DFT results

Q: What does DD-PBE0 on HSE06 geometries give for Ga on Al's site next to Ti on Al's site in wurtzite AlN in P63mc (charge 0, spin 1/2, about C1 symmetry, nucleus: Al with 4 N at 1.87 to 1.89 Å, 3.19 Å from the atom with the most spin) (remark: the isotropic part lacks core polarization)?
A: The a_iso(²⁷Al) is 8.18 MHz and the ²⁷Al dipolar hyperfine coupling b (A∥ = a_iso + 2b) is 0.81 MHz.

Task: estimate the r2SCAN on HSE06 geometries result for vanadium at the Al position in alpha-Al₂O₃ in R3̄c (charge 0, spin 1, about C3 symmetry, nucleus: Al with 6 O at 1.84 to 1.98 Å, 3.24 Å from the atom with the most spin, mean of 3 alike) (remark: the isotropic part lacks core polarization).
Answer: a_iso(²⁷Al) 5.77 MHz and ²⁷Al dipolar hyperfine coupling b (A∥ = a_iso + 2b) 0.75 MHz